| compound | space group | system | functional | remark | result |
|---|---|---|---|---|---|
| Ag3 In1 | P-3m1, no. 164 | under biaxial strain of +2.4% in the (0001) plane | GGA-PBEsol | without LO-TO splitting | top optical phonon 167 cm⁻¹ |
| As1 Ga7 N6 | R3m, no. 160 | - | LDA | doubtful | density of states within about 0.4 eV of the Fermi level 0.115 states/eV per atom |